| formula | method | density of electronic states g(E) within roughly 0.4 eV on either side of the Fermi level [states/eV per atom] |
|---|---|---|
| D023 ZrAl$_3$ | RPBE | 0.270 |